First-principles data

Compound  Symmetry  Theory  Formation energy per atom [eV/atom]
monoclinic SnMoSe4  Cm  optPBE-vdW  -0.26